{"formula": "fcc Rh Σ5(001) twist GB with Ti solute", "case": "substituting for Rh, 1.38 solute atoms per nm²", "xc": "r2SCAN + Landauer transport", "remark": "this method missed its lab check on pure metals' clean boundaries; may not be converged", "excess specific resistance relative to the clean boundary [fΩ m²]": 0.050, "specific resistance [fΩ m²]": 0.448, "mean electron reflectance [%]": 51.6, "Landauer conductance per unit cross-sectional area [×10¹⁵ S/m²]": 1.152}
{"formula": "O2/CoSi2(111) adsorption system, bare substrate with Si-Co-Si trilayer termination", "case": "coverage 0.91 per nm², intact", "xc": "RPBE", "remark": "at best metastable, as a reacted form is lower in r2SCAN+rVV10; a bond of the surface opens", "shortest O(adsorbate)-Si(surface) bond length [Å]": 1.72}